DFT results

[r2SCAN+rVV10] slab model of the tetragonal ZrO2 (112) surface (P42/nmc, free-standing, 8 cation layers), indexed with a = 3.6 Å, b = 3.6 Å, c = 5.2 Å, coverage of 3 NH3 per 37 Å² on each surface (remark: not checked against measurements; it may have no barrier to the lower form; only metastable): avg. Bader charge of surface O (CN = 3) = -1.32 e, ⟨M–OH⟩ bond length for surface OH shared by 2 metal centers = 2.29 Å, mean net Bader charge of OH bridging 2 cations at the surface = -0.73 e